Computed values

When the (001) facet of monoclinic TlV4Se6S2 in Cm, no. 8 (another cut of the same face) is calculated with r2SCAN, the surface energy per unit area is 0.1 J/m2.
We ran r2SCAN on the (101) facet of tetragonal Ti2RuCu in P4/mmm, no. 123 and found that its surface energy per unit area is 2.3 J/m2.
When the (10-13) surface of YZrWOs3 in P63mc is calculated with r2SCAN, the surface energy per unit area is 2.5 J/m2.
When the (10-10) facet of trigonal ZnGa11N12 in P31m, no. 157 is calculated with r2SCAN, the surface energy per unit area is 1.9 J/m2.
We ran r2SCAN on the (110) facet of tetragonal La4Cu4O4SeS3 in P4mm, no. 99 (remark: perhaps lowered by a distortion) and found that its surface energy per unit area is 1.2 J/m2.
When the (101) facet of tetragonal Zn3GaO4 in I-42m, no. 121 is calculated with r2SCAN, the surface energy per unit area is 0.6 J/m2.
We ran r2SCAN on the (210) facet of C15 ZrZn2 in Fd-3m, no. 227 and found that its surface energy per unit area is 1.8 J/m2.
When the (0001) surface of Ba2AgP in R-3m is calculated with r2SCAN (remark: may be polar), the surface energy per unit area is 0.6 J/m2.
We ran r2SCAN on the (110) surface of MgIr2O6 in P42/mnm and found that its surface energy per unit area is 1.3 J/m2.
We ran r2SCAN on the (11-1) surface of Os4ZnAl6Ge in P2 (remark: may be polar) and found that its surface energy per unit area is 2.2 J/m2.
When the (010) facet of triclinic TlMg7RhSn15O40 in P1, no. 1 is calculated with r2SCAN (remark: may be polar), the surface energy per unit area is 1.0 J/m2.
We ran r2SCAN on the (112) surface of Li4BaSrCaSi2N6 in C2 and found that its surface energy per unit area is 0.8 J/m2.
When the (10-10) facet of rhombohedral CeMgZr3N6 in R3m, no. 160 is calculated with r2SCAN (remark: may be polar), the surface energy per unit area is 1.7 J/m2.
When the (02-21) facet of rhombohedral Ba4CuZn3Si19 in R3c, no. 161 is calculated with r2SCAN, the surface energy per unit area is 0.9 J/m2.
When the (331) facet of zinc-blende boron nitride is calculated with r2SCAN (remark: may be polar), the surface energy per unit area is 3.9 J/m2.
When the (210) surface of NiPtSi2 in P21/m (no spin) is calculated with r2SCAN, the surface energy per unit area is 1.6 J/m2.